Computed values

compound; symmetry; theory; result
calcium lanthanum neptunium nitride CaLa2NpN4; Fmm2; r²SCAN; "hole mass (along a) 1.4 m_e; hole mass (along c) 3.4 m_e; hole mass (along b) 7.0 m_e"
NiO6TeTl; P4_2nm; r2SCAN+U; "field gradient Vzz (Te) 4.90 ×10²¹ V/m²; field gradient's asymmetry (Te) 0.62"
vanadium tin silicide V6SnSi; Pm-3; r2SCAN + SOC; spin magnetisation 0.15 T
strontium iron oxide Sr10Fe10O27; Pmm2; HSE; calculated band gap 0.0 eV
manganese tungstate; Cmcm; r2SCAN+U; net magnetic moment 0.0 μB per atom
YPd12Bi3; P4/mmm; r²SCAN; "absorption of a small sphere in water (400 to 700 nm) 13 μm²/μm³; absorption of a small sphere in water (700 to 1350 nm) 4.2 μm²/μm³"
scandium iridium gold carbide Sc2IrAuC; P4/mmm; r²SCAN; "interband ε2 (0.5 eV) 51; interband ε2 (0.75 eV) 46; interband ε2 (1 eV) 27; interband ε2 (1.25 eV) 22; interband ε2 (1.5 eV) 17; interband ε2 (2 eV) 14"
Sc5Ir4Ga intermetallic; P4/mmm; r²SCAN; "absorption of a small sphere in water (400 to 700 nm) 20 μm²/μm³; absorption of a small sphere in water (700 to 1350 nm) 4.2 μm²/μm³"
LaAu5 intermetallic; F-43m; r²SCAN; "nearest neighbours (Au–Au) 2.77 Å; nearest neighbours (La–Au) 3.27 Å"
Rh5Zn intermetallic; Cmmm; r²SCAN; "states at the Fermi level per eV per atom of its element (Rh 4d) 1.37; states at the Fermi level per eV per atom of its element (Zn 3d) 0.036"
potassium gadolinium fluoride K2GdF6; P-62m; r²SCAN; formation energy -3.3 eV per atom
Mg14NbZn intermetallic; Amm2; r²SCAN; "nearest neighbours (Mg–Zn) 3.00 Å; nearest neighbours (Mg–Nb) 3.01 Å; nearest neighbours (Mg–Mg) 3.02 Å"
magnesium cadmium telluride MgCdTe2; Pm; HSE; "calculated least direct gap 2.11 eV; calculated band gap with spin-orbit coupling 1.84 eV; calculated least direct gap with spin-orbit coupling 1.84 eV"
NaCuO2; C2/m; r²SCAN; "field gradient Vzz (Na) 1.58 ×10²¹ V/m²; field gradient's asymmetry (Na) 0.17; quadrupole coupling size (Na) 3.96 MHz; highest NQR line (Na) 1.99 MHz; field gradient Vzz (Cu) -13.8 ×10²¹ V/m²; field gradient's asymmetry (Cu) 0.21"
chromium aluminum phosphide CrAlP; I4mm; r²SCAN; "electron mass (in the ab plane) 0.63 m_e; electron mass (along c) 0.61 m_e"
thallium silver protactinium selenide Tl3Ag2PaSe6; C2/m; r2SCAN+rVV10; "absorption of a small sphere in water (400 to 700 nm) 12 μm²/μm³; absorption of a small sphere in water (700 to 1350 nm) 6.1 μm²/μm³"
Fe9Rh7 intermetallic; Pm-3m; r²SCAN; "absorption of a small sphere in water (400 to 700 nm) 10 μm²/μm³; absorption of a small sphere in water (700 to 1350 nm) 5.0 μm²/μm³"
C35H24N2O14Rh2; P-1; HSE; "calculated least direct gap 2.82 eV; calculated band gap with spin-orbit coupling 2.77 eV"
calcium lead chromium chloride CaPbCrCl6; Cc; r2SCAN+U+rVV10; net magnetic moment 0.4 μB per atom
ScMgCoPt intermetallic; F-43m; r²SCAN; "mean Bader basin volume (Sc) 10.1 Å³; mean Bader basin volume (Mg) 5.4 Å³; mean Bader basin volume (Co) 18.6 Å³; mean Bader basin volume (Pt) 29.4 Å³"
Sc5Pt3 intermetallic; P6_3/mcm; r²SCAN; "states at Fermi level with spin-orbit coupling 0.90 per eV per atom; cohesive energy with spin-orbit coupling 5.52 eV/atom"
GeN2Y3; P6_3/mmc; r²SCAN; states at the Fermi level 0.17 per eV per atom
Ni2TiSn intermetallic; Cmcm; r²SCAN; states at Fermi level with spin-orbit coupling 0.52 per eV per atom
lanthanum indium antimonide La2InSb4; P-4m2; r2SCAN+rVV10; "mean Bader charge (La) 1.50 e; mean Bader charge (In) 0.31 e; mean Bader charge (Sb) -0.83 e"
yttrium copper indium oxide YCu2InO4; P-3m1; r²SCAN; mean electron effective mass 0.54 electron masses
yttrium platinum boride YPtB4; I4/mmm; r²SCAN; "absorption of a small sphere in water (400 to 700 nm) 16 μm²/μm³; absorption of a small sphere in water (700 to 1350 nm) 6.2 μm²/μm³"
cadmium beryllium telluride CdBeTe2; I-42d; GW (G₀W₀@r2SCAN); "calculated least direct gap 3.05 eV; quasiparticle weight at valence top 0.79; quasiparticle weight at conduction bottom 0.81; calculated band gap with spin-orbit coupling 2.76 eV; calculated least direct gap with spin-orbit coupling 2.76 eV"
RbLiSnSb2; I-4m2; r2SCAN+rVV10; "mean Bader charge (Rb) 0.77 e; mean Bader charge (Li) 0.87 e; mean Bader charge (Sn) 0.16 e; mean Bader charge (Sb) -0.90 e"
europium platinum nitride Eu2PtN2; I4/mmm; r²SCAN; states at Fermi level with spin-orbit coupling 0.93 per eV per atom
La2Rh2Sn intermetallic; C2/c; r²SCAN; "permittivity at 633 nm (ε1) 2.8; permittivity at 633 nm (ε2) 20"
VMn2Zn intermetallic; P4/mmm; r²SCAN; formation energy -0.2 eV per atom
PdAu2Ga3 intermetallic; Pmc2_1; r²SCAN; formation energy -0.3 eV per atom